First-principles data

LiY (space group P-3m1); DFT (r2SCAN); ρ: 2.76 g/cm^3; formation energy with respect to competing phases: 105 meV per atom; cohesive energy per atom: 2.74 eV/atom; total DOS at the Fermi energy: 0.35 per eV per atom
FeSc4Br4F (space group P42/nnm, no. 134); r²SCAN+U; ρ: 4.01 g/cm^3
MnNb2N3 (space group Cmcm, no. 63); DFT (r2SCAN); ρ: 7.53 g/cm^3; formation energy with respect to competing phases: 20 meV per atom; cohesive energy per atom: 6.15 eV/atom; total DOS at the Fermi energy: 0.15 per eV per atom
Zr5GaBi (space group P-6, no. 174); DFT (r2SCAN); ρ: 7.75 g/cm^3; formation energy with respect to competing phases: 44 meV per atom; cohesive energy per atom: 5.21 eV/atom; total DOS at the Fermi energy: 0.66 per eV per atom
LiSrCuO2 (space group C2/c, no. 15), no spin; DFT (r2SCAN); ρ: 4.68 g/cm^3; cohesive energy per atom: 4.49 eV/atom
BaCo2GeO6 (space group P63/m, no. 176), no spin; r²SCAN+U; ρ: 5.40 g/cm^3
Ag2FeSbC2O4F12 (space group Cm, no. 8); r²SCAN+rVV10; ρ: 3.38 g/cm^3; formation energy with respect to competing phases: 62 meV per atom; cohesive energy per atom: 4.21 eV/atom
CaMg5Bi3 (space group Amm2, no. 38); DFT (r2SCAN); ρ: 5.38 g/cm^3; formation energy with respect to competing phases: 177 meV per atom; cohesive energy per atom: 2.25 eV/atom; total DOS at the Fermi energy: 0.34 per eV per atom
CuBS2 (space group R-3m, no. 166); DFT (r2SCAN); ρ: 4.06 g/cm^3; cohesive energy per atom: 3.79 eV/atom; total DOS at the Fermi energy: 0.119 per eV per atom
Sn3SbAs (space group P-3m1, no. 164); r²SCAN+rVV10; ρ: 5.75 g/cm^3; cohesive energy per atom: 3.21 eV/atom; total DOS at the Fermi energy: 0.099 per eV per atom
Li3BiO4 (space group P2/c, no. 13), no spin; DFT (r2SCAN); ρ: 5.96 g/cm^3; cohesive energy per atom: 3.95 eV/atom
InW2N5 (space group P2/m, no. 10); DFT (r2SCAN); ρ: 7.30 g/cm^3; formation energy with respect to competing phases: 105 meV per atom; cohesive energy per atom: 5.56 eV/atom
FeNb2O7 (space group P-1); r²SCAN+U+rVV10; ρ: 5.11 g/cm^3; formation energy with respect to competing phases: 102 meV per atom
UReO6 (space group P4/mmm, no. 123); r²SCAN+rVV10; ρ: 6.97 g/cm^3; formation energy with respect to competing phases: 203 meV per atom; cohesive energy per atom: 6.19 eV/atom; total DOS at the Fermi energy: 0.31 per eV per atom
Ti3AlP4 (space group P3m1, no. 156); r²SCAN+rVV10; ρ: 3.70 g/cm^3; formation energy with respect to competing phases: 67 meV per atom
SnSb2Se3S (space group P21/m); r²SCAN+rVV10; ρ: 5.50 g/cm^3; formation energy with respect to competing phases: 15 meV per atom; cohesive energy per atom: 3.23 eV/atom
K2CuMn2(SH)S3 (space group Pmc21, no. 26); DFT (r2SCAN); ρ: 2.97 g/cm^3; formation energy with respect to competing phases: 31 meV per atom; cohesive energy per atom: 3.61 eV/atom
PtGe3 (space group P21/m, no. 11), no spin; DFT (r2SCAN); ρ: 9.17 g/cm^3; cohesive energy per atom: 4.44 eV/atom; total DOS at the Fermi energy: 0.234 per eV per atom
beta-WB (space group Cmcm, no. 63); DFT (r2SCAN); ρ: 15.62 g/cm^3; cohesive energy per atom: 7.44 eV/atom; total DOS at the Fermi energy: 0.381 per eV per atom [expt.: density = 16 g/cm³ (β); WB (tetragonal, I41/amd): cohesive energy = 7.73 eV per atom (atomization energy from thermochemical data at 298 K)]
Ga2TiS5 (space group P-3m1, no. 164); r²SCAN+rVV10; ρ: 3.76 g/cm^3; formation energy with respect to competing phases: 98 meV per atom; cohesive energy per atom: 4.28 eV/atom
MnIr8 (space group I4/mmm, no. 139); DFT (r2SCAN); ρ: 20.87 g/cm^3; formation energy with respect to competing phases: 26 meV per atom; cohesive energy per atom: 6.79 eV/atom; total DOS at the Fermi energy: 0.71 per eV per atom
In2N (space group P-3m1, no. 164); DFT (r2SCAN); ρ: 7.83 g/cm^3; formation energy with respect to competing phases: 258 meV per atom; cohesive energy per atom: 3.00 eV/atom; total DOS at the Fermi energy: 0.23 per eV per atom
AlSnTaO6 (space group P21212); r²SCAN+rVV10; ρ: 7.37 g/cm^3; formation energy with respect to competing phases: 35 meV per atom; cohesive energy per atom: 6.42 eV/atom
NaRuO3 (space group R-3, no. 148); DFT (r2SCAN); ρ: 4.66 g/cm^3; formation energy with respect to competing phases: -23 meV per atom; cohesive energy per atom: 4.59 eV/atom